Calculated properties

crystal & symmetry & functional & average volume per atom [Å3/atom] \\
\hline
As₃La₄ & I4̄3d & DFT-r2SCAN & 28.0 \\
Ni2Mn5O12 & P-1 & DFT-PBE & 10.1 \\
CuGaSe₄Si & I4̄ & r²SCAN+rVV10 & 22.3 \\
BrLi₇N₂ & R3̄m & r²SCAN+rVV10 & 12.4 \\